DFT results

According to HSE, the neutral point defect V_Ge (next to 1 Ge, 2 Si and 1 Sn) in monoclinic Si5Ge4Sn (space group No. 8) (supercell size: 30 atoms, reference: pure elements) (remark: doubtful: it includes the strain energy of another functional's geometry) has an E_f of 2.4 eV.

At the HSE level, the neutral point defect Rh_P (9-fold site) in trigonal TaRhP (space group No. 157) (supercell size: 27 atoms, reference: pure elements) (remark: doubtful: it includes the strain energy of another functional's geometry) shows an E_f of 1.8 eV.

At the r2SCAN+rVV10 level, the neutral point defect V_Ag in hexagonal Ca2AgZn2P3 (space group No. 194) (supercell size: 48 atoms, reference: pure elements) (remark: doubtful: it includes the strain energy of another functional's geometry) shows an E_f of 0.1 eV.

According to rev-vdW-DF2, the neutral point defect Te_Se (site 1 of 3) in tetragonal Pb6SSe3Te2 (space group No. 99) (supercell size: 24 atoms, reference: pure elements) (remark: doubtful: it includes the strain energy of another functional's geometry) has an E_f of 0.4 eV.

At the MS1 level, the neutral point defect V_Ge in trigonal Mn4FeGe3 (space group No. 162) (supercell size: 32 atoms, reference: pure elements) (remark: doubtful: it includes the strain energy of another functional's geometry) shows an E_f of 2.2 eV.

According to HSE06+D3(BJ), a neutral In interstitial in In4Se3S (space group Pm) (32-atom cell, from the pure elements) (remark: doubtful: it includes the strain energy of another functional's geometry) has an E_f of 1.9 eV.

At the HSE level, the neutral point defect V_Ag in orthorhombic CaAgBi (space group No. 36) (supercell size: 24 atoms, reference: pure elements) (remark: doubtful: it includes the strain energy of another functional's geometry) shows an E_f of 0.3 eV.

At the GGA-PBEsol level, the neutral point defect V_Mn in tetragonal Sr3Mn2O7 (space group No. 139) (supercell size: 48 atoms, reference: pure elements) (remark: not the ground state; doubtful: the cell isn't fully relaxed) shows an E_f of 7.2 eV.